Calculated properties

We ran AM05 on orthorhombic AgGaTeSe (I2_12_12_1) and found that its energy relative to the composition-weighted average of AgGaTe2 and AgGaSe2 in their P-4m2 forms is 6.559 meV/atom.

We ran AM05 on orthorhombic ordered AgGaTe0.5Se1.5 (Fmm2) and found that its energy relative to the composition-weighted average of AgGaTe2 and AgGaSe2 in their P-4m2 forms is 7.142 meV/atom.

We ran DFT-HSE06 on orthorhombic ordered AgGaTe1.5Se0.5 (Fmm2) (remark: doubtful: it includes the strain energy of another functional's geometry) and found that its energy relative to the composition-weighted average of AgGaTe2 and AgGaSe2 in their P-4m2 forms is 8.936 meV/atom.